Calculated properties

Within LAK on r2SCAN+rVV10 geometries, P-3m1 HfS2 doped with 3.1×10^20 cm^-3 V on Hf sites (2.08% substitution) (bulk layered crystal, periodic array of neutral dopants, at the undoped r2SCAN+rVV10 lattice, no spin-orbit coupling) (remark: not checked against measurements) is found to have a computed center of gravity of the minority-spin in-gap impurity band relative to the valence-band maximum of 1.40 eV, a computed bottom of the dopant-induced minority-spin band in the bandgap, referenced to the top of the valence band of 1.35 eV, a computed energy from the top of the valence band to the top of the minority-spin impurity band within the bandgap of 1.45 eV, a degree of filling of the minority-spin dopant band in the forbidden gap of 0.0 %, a V character of the minority-spin in-gap impurity band of 77 % and a degree of localisation of the minority-spin in-gap impurity band on the atoms neighbouring V of 9 %.

Within DFT (r2SCAN), InP (F-43m) with Sn on 1.56% of the P sites (3.1×10²⁰ cm⁻³) (periodic array of neutral dopants, at the undoped r2SCAN+rVV10 lattice, no spin-orbit coupling) (remark: not checked against measurements; its carriers are neither clearly free nor bound; the valence band edge is ill-defined) is found to have a computed center of gravity of the minority-spin in-gap impurity band relative to the valence-band maximum of 0.19 eV, a computed bottom of the dopant-induced minority-spin band in the bandgap, referenced to the top of the valence band of 0.06 eV, a computed energy from the top of the valence band to the top of the minority-spin impurity band within the bandgap of 0.30 eV, a degree of filling of the minority-spin dopant band in the forbidden gap of 62 %, a Sn character of the minority-spin in-gap impurity band of 22 % and a degree of localisation of the minority-spin in-gap impurity band on the atoms neighbouring Sn of 18 %.